DFT results

According to PBE0, a defect pair of C incorporated on the N sublattice and the N vacancy in hexagonal BN has a binding energy (positive = bound) for (C_{N}-V_{N})^{•} from C_{N}^{×} + V_{N}^{•} of 0.27 eV.
According to r2SCAN, a defect pair of Sr incorporated on the La sublattice and the O vacancy in rhombohedral perovskite LaAlO3 (remark: a level of Sr_La–v_O may be missing) has a binding energy (positive = bound) for (Sr_{La}-V_{O})^{•} from Sr_{La}′ + V_{O}^{••} of 0.36 eV, a binding energy (positive = bound) for (Sr_{La}-V_{O})^{×} from Sr_{La}′ + V_{O}^{•} of 0.15 eV and a binding energy (positive = bound) for (Sr_{La}-V_{O})′ from Sr_{La}′ + V_{O}^{×} of -0.10 eV.
At the PBE0 level, a defect pair of Cl incorporated on the O sublattice and Sr incorporated on the Zr sublattice in monoclinic ZrO2 (remark: the host may rearrange around Cl_O(+3); the host may rearrange around Sr_Zr(0)) shows a binding energy (positive = bound) for (Cl_{O}-Sr_{Zr})^{•••} from Cl_{O}^{•••} + Sr_{Zr}^{×} of 1.05 eV.
At the HSE06 level, a defect pair of Si incorporated on the As sublattice and Zn incorporated on the Ga sublattice in GaAs shows a binding energy (positive = bound) for (Si_{As}-Zn_{Ga})^{×} from Si_{As}′ + Zn_{Ga}′ + 2 h⁺ of 0.13 eV, a binding energy (positive = bound) for (Si_{As}-Zn_{Ga})′ from Si_{As}′ + Zn_{Ga}′ + h⁺ of -0.02 eV and a binding energy (positive = bound) for (Si_{As}-Zn_{Ga})′′ from Si_{As}′ + Zn_{Ga}′ of -0.60 eV.
According to PBE0, a defect pair of Hf incorporated on the Al sublattice and the O vacancy in theta-Al2O3 has a binding energy (positive = bound) for (Hf_{Al}-V_{O})^{•} from Hf_{Al}^{•} + V_{O}^{×} of 0.01 eV, a binding energy (positive = bound) for (Hf_{Al}-V_{O})^{×} from Hf_{Al}^{×} + V_{O}^{×} of 1.16 eV and a binding energy (positive = bound) for (Hf_{Al}-V_{O})′ from Hf_{Al}′ + V_{O}^{×} of 1.32 eV.
At the PBE0 level, F on O's site next to N on O's site in alpha-quartz SiO2 (space group P3221) shows a binding energy (positive = bound) for (F_{O}-N_{O})′′ from F_{O}′ + N_{O}′ of -0.65 eV.
According to HSE06, P on Ge's site next to interstitial H in alpha-quartz GeO2 (space group P3121) has a binding energy (positive = bound) for Fermi level at the host's own trapped hole's level of -0.73 eV and a binding energy (positive = bound) for E_F = E_v + E_g/2 of -0.73 eV.
According to HSE06, a defect pair of C incorporated on the S sublattice and the S vacancy in 2H-WS2 (space group P6_3/mmc, No. 194) has a binding energy (positive = bound) for n-type limit, E_F = E_c of 0.15 eV.